{"formula": "SiH4", "sg": "Cmcm", "xc": "RPBE", "theoretical energy band gap [eV]": 0.0}
{"formula": "hexagonal NbMo3S8", "sg": "P-6m2", "case": "+1.5% isotropic strain within the (0001) plane", "xc": "PBE+D3(BJ)", "strain perpendicular to the (0001) plane [%]": -0.433}
{"formula": "hexagonal close-packed Y", "xc": "DFT (PBEsol)", "out-of-plane (c-axis) ρλ product [10⁻¹⁶ Ω m²]": 6.172}
{"formula": "rhombohedral PbNb2O6", "sg": "R3", "case": "+0.5% isotropic strain within the (0001) plane", "xc": "DFT (PBE)", "length of lattice vector a [Å]": 10.68, "c [Å]": 11.83, "ρ [g/cm3]": 6.249, "average distance from each atom to its closest neighbor [Å]": 1.973, "shortest center-to-vertex distance in the O coordination polyhedron [Å]": 1.818, "largest O–ligand distance in the first coordination shell [Å]": 2.336, "lab value": "unstrained PbNb2O6 (phase not stated): density 6.6 g/cm³ (298 K)"}
{"formula": "trigonal LaScO3", "sg": "P3m1", "xc": "DFT (PBEsol)", "formation energy [eV atom⁻¹]": -3.4}
{"formula": "HfSnS2Se2", "case": "2D form, -1.5% in-plane uniaxial strain perpendicular to the shortest lattice vector", "xc": "HSE06 hybrid DFT", "theoretical energy band gap [eV]": 0.3}
{"formula": "Al3AsSb2", "sg": "P3m1", "xc": "r2SCAN+D3(BJ)-ATM", "softest optical mode frequency at q = 0 (negative if unstable) [1/cm]": 35.41}
{"formula": "PtCo2NiSi8", "sg": "C2/m", "xc": "GFN1-xTB (tight binding)", "compression modulus [GPa]": 131}